{"formula": "GaAs", "sg": "F-43m", "case": "V_As at the As core of the 90° Shockley partial dislocation, Burgers vector 1/6⟨112⟩, line along ⟨110⟩, glide plane (111), core structure: glide set, with the double-period reconstruction, one defect per 16.0 Å of line", "xc": "r2SCAN meta-GGA", "remark": "not checked against measurements; includes the potential of a charged line, which depends on the cell; a neighbour fills the vacancy at the core or in the bulk", "charge transition level ε(-1/-3) at the dislocation core, relative to the bulk VBM [eV]": 0.58}
{"formula": "ZnGaInO4", "sg": "P2/m", "case": "P on the O site, Ga and Zn ordered in rows, charge -1, Cs symmetry, atom: the defect's P, with 1 Zn and 3 In as neighbours", "xc": "HSE06 at r2SCAN's lattice", "remark": "the structure may be metastable in r2SCAN", "largest wavenumber from the one-atom partial Hessian (rest of the lattice frozen) [cm⁻¹]": 490}
{"formula": "SiO2(101) (α-cristobalite, single SiOH: 4.9 nm⁻²)", "case": "intact adsorbed PF5, adsorbed at a surface density of 0.61 × 10¹⁴ per cm²", "xc": "r2SCAN on r2SCAN+rVV10 geometries", "remark": "at best metastable, as a reacted form is lower", "ΔE_vac (adsorbate-covered minus adsorbate-free surface) [eV]": 0.47}
{"formula": "the transition state of the gas-phase reaction Si(CH3)3(NHSi(CH3)3) + cyclo[CH2SiH2CH2SiH2] → Si(CH3)3(CH2SiH2CH2SiH2NHSi(CH3)3)", "case": "singlet path; second reactant: a molecular model of a carbosilane ring of two Si; surface modeled: a low-k organosilicate", "xc": "ωB97X-D3(BJ)", "Si-N distance (forming bond) [Å]": 1.85, "Mayer bond order of the developing silicon–nitrogen bond": 0.77}
{"formula": "amorphous Al2O3 with 7.2 OH per nm²", "case": "reaction [C2H5O]* + Mo(PhEt)2 → [C2H5O]Mo(PhEt)* + PhEt (Mo(PhEt)2 = bis(ethylbenzene)molybdenum) at a full inhibitor layer of ethanol (bound by EtOH + OH* → C2H5O* + H2O; 5.4 per nm²), 1.11 nm² cell, gas at 10 Pa", "xc": "transition-state theory on r2SCAN+rVV10", "remark": "not checked against measurements; an unconfirmed saddle; one patch of a glass that a learned potential made; the slab has a lower form; with estimated vibrations", "log10 of the reaction probability at 250 °C": -26.3}
{"formula": "CuAu-type GaInAs2", "case": "Si on the Ga site complexed with a H interstitial, 0 charge state, (001) monolayer superlattice of In and Ga planes approximating the largely random alloy", "xc": "r2SCAN meta-GGA", "average Bader charge of 3 As atoms 2.5 Å from the defect center [e]": -0.78, "average Bader charge of 2 In atoms 3.1 Å from the defect center [e]": 0.72, "QTAIM charge of a single Ga atom 3.1 Å away from the defect centre [e]": 0.69, "average Bader charge of 2 As atoms 3.6 Å from the defect center [e]": -0.69, "QTAIM charge of a single As atom 3.7 Å away from the defect centre [e]": -0.65, "QTAIM charge of a single As atom 3.8 Å away from the defect centre [e]": -0.69}
{"formula": "the aqueous oxidation of the Ge-Si bond of GeH2(OH)-SiH3 (a cluster model of SiGe) by HO2⁻", "case": "3 further explicit waters, etchant at 1 mol/L, multistep oxidation", "xc": "DLPNO-CCSD(T)/CBS//B3LYP-D4 plus ωB97M-V/SMD solvation", "remark": "this method missed its lab check; ωB97M-V's barriers for Ge and SiGe are far above those from measured etch rates", "ΔG‡(25 °C, largest rise from reactants or any earlier minimum) [kJ/mol]": 36.3, "log10 k (Eyring, per bond, k in s⁻¹, 25 °C, 1 M etchant)": 6.4}
{"formula": "aqueous oxidation of the Si-Sb bond of SiH2(OH)-SbH2 (a cluster model of antimony-doped silicon) by HO2⁻", "case": "3 extra explicit H2O, [etchant] = 1 M, multistep oxidation pathway", "xc": "r2SCAN-D4/SMD//B3LYP-D4", "remark": "this method missed its lab check; the change with temperature is unreliable", "log10 k (Eyring, per bond, k in s⁻¹, 80 °C, 1 M etchant)": 7.3}
{"formula": "hydroxylated monoclinic HfO2(-111) with 2.3 terminal and 2.3 bridging OH/nm²", "case": "reaction O-H* + Ta(NMe2)5 → O-Ta(NMe2)4* + HNMe2 (first ligand exchange), surface supercell of 1.31 nm²", "xc": "transition-state theory on ωB97M-V//r2SCAN+rVV10", "remark": "r2SCAN+rVV10 missed its lab check on barriers; a barrierless path may exist; the products lie above the transition state", "log₁₀ of the first-order rate constant for reaction from the adsorbed state, in s⁻¹, at 100 °C": 11.6, "log₁₀ of the first-order rate constant for reaction from the adsorbed state, in s⁻¹, at 200 °C": 11.9, "log₁₀ of the first-order rate constant for reaction from the adsorbed state, in s⁻¹, at 300 °C": 12.0, "log₁₀ of the first-order rate constant for reaction from the adsorbed state, in s⁻¹, at 400 °C": 12.1}
{"formula": "Ge", "case": "substitutional C impurity complexed with a H interstitial, overall spin moment 1 μB when the defect charge is 0, 0 μB when it is -1, metastable arrangement when it is -1", "xc": "HISS + one-dimensional multiphonon theory with HSE06 coupling", "remark": "from an extrapolated curve; other routes probably dominate; such values missed their lab check badly, and real capture can be far faster", "direct MPE hole capture cross section at 300 K (initial charge -1) [cm²]": 1.6e-17}
{"formula": "amorphous sp²-bonded BN", "case": "one NH3 molecule, at one cell's bottleneck, in a ring of 8 B and 8 N atoms, centred 1.71 Å from the nearest atom of the undisturbed glass, closest contact H to B 1.95 Å, at the transition state", "xc": "r2SCAN+rVV10", "remark": "the glass is a bond-switching model; for the intact gas, which may also react with the glass; a lower path may be missing", "q_Bader(molecule) [e]": 0.00, "internuclear distance of the longest bond in the molecule [Å]": 1.015, "largest shift in position of a host atom [Å]": 0.81, "energy cost of deforming the glass [eV]": 1.28}
{"formula": "H interstitial in 3:1:1 (In:Ga:Zn) amorphous In-Ga-Zn oxide", "case": "168-atom cell, configuration 5", "xc": "HSE06 (relaxed in HSE06) + transition-state theory with r2SCAN prefactors", "remark": "a learned potential made the glass; the activation energy is too high, to judge by measurements", "log10 of the defect diffusivity in cm²/s, charge +1, 100 °C": -18.3, "log10 of the defect diffusivity in cm²/s, charge +1, 200 °C": -14.5, "log10 of the defect diffusivity in cm²/s, charge +1, 300 °C": -12.1, "log10 of the defect diffusivity in cm²/s, charge +1, 400 °C": -10.4}
{"formula": "the aqueous half-reaction [RuF3(OH)(H2O)2] + H⁺ + e⁻ ⇌ [RuF3(H2O)3]", "xc": "PBE0-D3(BJ)/SMD//B3LYP-D4 with 12 explicit outer waters", "remark": "the method's mean absolute error on like measurements is 0.19 V", "E⁰ vs. standard hydrogen electrode [V]": 0.86}
{"formula": "the gas-phase dissociative electron attachment e⁻ + Si(OMe) → Si + OCH3⁻", "xc": "ωB97M-V//ωB97X-D3(BJ)", "remark": "not checked against measurements", "thermochemical reaction threshold ΔE(0 K) [eV]": 3.08}
{"formula": "loss of one Rh atom from Rh(NO) to give NO in the gas phase", "xc": "r2SCAN-D4//ωB97X-D3(BJ)", "remark": "not checked against measurements; a ground state's spin is unsure; an atom's spin-orbit lowering may be too small", "ΔE_diss(0 K) [eV]": 2.95}
{"formula": "P42/nmc tetragonal HfO2 containing 6.25% silicon on the metal sites", "case": "epitaxial constraint: polar phase (111), biaxial strain 0%, orientation of lowest energy for this phase, 1 SQS, Hf30Si2O64", "xc": "r2SCAN meta-GGA", "remark": "the same calculation in r2SCAN+rVV10 missed its lab check; the tetragonal cell is distorted, and is tetragonal only on average", "energy difference from the polar Pca2_1 film, E − E_film(Pca2_1) [meV per formula unit]": -11.6}
{"formula": "a-InGaZnO (In:Ga:Zn = 4:1:1)", "case": "O atom (bonded to 3 In and 1 Zn; 3.43 Å from the defect) at interstitial H (charge +1; as a hydroxyl; nearest metals In at 2.5 Å, In at 2.6 Å, In at 2.8 Å, Ga at 3.1 Å and In at 3.1 Å)", "xc": "HSE06 on r2SCAN geometries", "remark": "such values missed their lab check; a learned potential made the glass", "nuclear quadrupole coupling constant C_Q of ¹⁷O [MHz]": -3.33}
{"formula": "4H-SiC", "sg": "P63mc", "case": "Mg on Si's site, on the quasi-cubic site of Si, net spin 3 μB at charge +1 and 2 μB at charge 0", "xc": "r2SCAN meta-GGA", "remark": "such barriers missed their lab check, and real ones can be far lower", "hole capture barrier Eb (classical, CCD, initial charge state q = 0) [eV]": 0.04, "Marcus barrier height for hole trapping at the defect with charge 0 [eV]": 0.04}
{"formula": "the intermediate in the aqueous cleavage of the Ge-Ge bond of Ge(GeH3)2(OH)-GeH3 (a cluster model of germanium) by HF", "case": "3 further explicit waters, etchant at 1 mol/L, direct path with no adduct; at this point: with the bond broken and a new group on the center", "xc": "ωB97M-V/SMD//B3LYP-D4", "intrinsic atomic orbital partial charge on the central germanium atom [e]": 0.93, "IAO charge on the leaving Ge [e]": -0.36, "Wiberg bond order (WBO) of the new germanium–fluorine bond": 0.54}
{"formula": "bare (0001) face of ruthenium", "case": "reaction Hf(NMe2)4 → C8H23HfN4* + H* (by C-H scission; Hf(NMe2)4 = tetrakis(dimethylamido)hafnium) at a full inhibitor layer of thiophene (bound by thiophene → C4H4S*; 2.5 per nm²), supercell area of 1.57 nm²", "xc": "r2SCAN+rVV10", "d(C–H) of the reacting pair at the TS [Å]": 1.79, "d(H–Ru) of the reacting pair at the TS [Å]": 1.72, "d(C–Ru) of the reacting pair at the TS [Å]": 3.10}
{"formula": "bare Mo(110) versus amorphous SiO2 with 4.1 F per nm²", "case": "initial uptake of MoCl5 after the inhibitor (dimethylamino)trimethylsilane (100 Pa; a layer with a one-molecule gap in each cell wherever it stays), 10 Pa precursor partial pressure", "xc": "transition-state theory on r2SCAN+rVV10 (no better than guessing on published processes)", "remark": "this method missed its lab check on sticking probabilities; first steps on ideal surfaces, not a film's selectivity; one patch of a glass that a learned potential made; the limits are for a further step that takes 1 s or no time; the slab has a lower form; this approach missed its lab check on selectivity; uptake on Mo(110) may be too high; uptake on fluorinated SiO2 is rough", "lower limit of log10 of the uptake rate on Mo(110) over that on fluorinated SiO2 (250 °C)": 10.7, "lower limit of log10 of the uptake rate on Mo(110) over that on fluorinated SiO2 (400 °C)": 9.4, "lower limit of log10 of the uptake rate on Mo(110) over that on fluorinated SiO2 (550 °C)": 8.6, "upper limit of log10 of the uptake rate on Mo(110) over that on fluorinated SiO2 (250 °C)": 13.8, "upper limit of log10 of the uptake rate on Mo(110) over that on fluorinated SiO2 (400 °C)": 14.8, "upper limit of log10 of the uptake rate on Mo(110) over that on fluorinated SiO2 (550 °C)": 15.4}
{"formula": "Si(100)-(2×1), with one H on each dimer atom", "case": "reaction Si-H* + SiCl4 → Si-SiCl3* + HCl (ligand exchange on a hydrogen-ended surface), 1.18 nm² cell", "xc": "RPBE//r2SCAN+rVV10", "remark": "not checked against measurements", "adsorption energy prior to reaction, negative for binding [eV]": 0.28, "reaction energy ΔE, separated reactants → separated products [eV]": 0.82, "reaction energy ΔE, separated reactants → adsorbed products (before desorption) [eV]": 0.87, "desorption energy of the gas-phase product [eV]": -0.05}
{"formula": "uncovered Pt(111) substrate", "case": "one impact of a neutral 14.3 eV Xe atom, 45° off-normal incidence, aimed along a line 1.63 Å from one top-layer Pt atom and 1.95 Å from another, substrate temperature 0 K, depths relative to the highest substrate atom, negative above it", "xc": "r2SCAN molecular dynamics", "remark": "one trajectory, not a mean", "slab kinetic energy at 296.7 fs [eV]": 2.25}
{"formula": "polar Pca2_1 Hf0.5Zr0.5O2(001) slab between the Ti faces of two TiN(111) electrodes shorted together", "case": "8 cation planes thick, ordered alloy, at -2% biaxial strain, rock-salt TiN strained to fit the film, abrupt single-domain model, polarization counted from cubic fluorite", "xc": "TASK on r2SCAN+rVV10 geometries", "remark": "the same calculation in r2SCAN+rVV10 missed its lab check; includes any change in the interface's bonding", "Φn(P away from electrode) − Φn(P toward electrode) [eV]": 0.55}
{"formula": "gaseous IrHF2⁺", "case": "quartet, cation of: difluorohydridoiridium", "xc": "B2GP-PLYP-D3(BJ)//ωB97X-D3(BJ)", "remark": "the doublet is spin-contaminated, so the true gap may differ much", "relative electronic energy of the doublet state (quartet = 0) [eV]": 0.45}
{"formula": "Si dangling bond back-bonded to two Si and one O near the HfO2/Si(001) interface", "case": "0.4 Å into the Si from interface 1, the upper (001) face of Si against HfO2, total charge 0, reaction: Si• + H2 → Si-H + H", "xc": "HSE06 + transition-state theory with a kT/h prefactor", "remark": "one path at one site in one model; the released atom ends up bonded, not free; an end point may not be fully relaxed; more than one step, with one saddle converged; this method missed its lab check", "log10 of the ZPE-corrected forward rate constant in s⁻¹ at 125 °C": 4.9, "log10 of the ZPE-corrected forward rate constant in s⁻¹ at 400 °C": 8.4}
{"formula": "(110) surface of rock salt (Fm-3m) AlN", "case": "bare, lowest termination found", "xc": "r2SCAN+rVV10", "remark": "not checked against measurements", "surface energy [J/m²]": 3.82}
{"formula": "bimolecular gas-phase addition step CH3OH + MoOCl4 → Mo(CH3O)(OH)Cl4", "xc": "r2SCAN-D4//ωB97X-D3(BJ) (ωB97X-V for some structures)", "remark": "not checked against measurements", "298 K activation enthalpy for the singlet channel measured from the separated-reactant asymptote [kJ/mol]": 59.7}
{"formula": "bare (110) face of tungsten", "case": "reaction Zr(NMe2)4 → C8H23N4Zr* + H* (by C-H scission; Zr(NMe2)4 = tetrakis(dimethylamido)zirconium) at a full inhibitor layer of acetic acid (bound by AcOH → C2H3O2* + ½ H2; 7.4 per nm²), less one molecule per cell,, 1.48 nm² supercell, gas pressure 10 Pa", "xc": "transition-state theory on optB88-vdW//r2SCAN+rVV10", "remark": "not checked against measurements; a product has no bond to the surface, and might desorb; an unconfirmed saddle; with estimated vibrations", "base-10 logarithm of the reverse rate coefficient in s⁻¹ at 250 °C": 4.5}
{"formula": "Lu3Ge4", "sg": "Cmcm", "case": "r2SCAN structure, axes a < b < c", "xc": "HSE06 hybrid DFT", "⟨vF⟩ [×10⁵ m/s]": 7.04}
{"formula": "the gas-phase ion-pair formation e⁻ + Ge2 → Ge⁺ + Ge⁻ + e⁻", "case": "parent molecule: digermanium", "xc": "B2GP-PLYP-D3(BJ)//ωB97X-D3(BJ)", "remark": "not checked against measurements", "thermochemical reaction threshold ΔE(0 K) [eV]": 9.37}
{"formula": "decomposition of adsorbed Al(CH3)2 to adsorbed Al(CH3) and adsorbed CH3 on Al/Ir-terminated IrAl(110)", "xc": "harmonic transition-state theory on r2SCAN+rVV10//rev-vdW-DF2", "remark": "the same calculation in rev-vdW-DF2 missed its lab check on barriers", "decadic logarithm of the forward rate coefficient in s⁻¹ at 200 °C": 11.7, "decadic logarithm of the forward rate coefficient in s⁻¹ at 300 °C": 11.9, "decadic logarithm of the forward rate coefficient in s⁻¹ at 400 °C": 12.1, "log10 of the backward rate constant in site⁻¹ s⁻¹ at 300 °C and unit coverages": 7.6}